Simulation summary

compound & functional & remark & ETS − EIS, with the adsorbed reactant as initial state [eV] \\
\hline
elementary step IrO(CH2CHCH2)* + * → Ir(CH2CHCH2)* + O* on Ir(100) & rev-vdW-DF2 & this method missed its lab check & 0.71 \\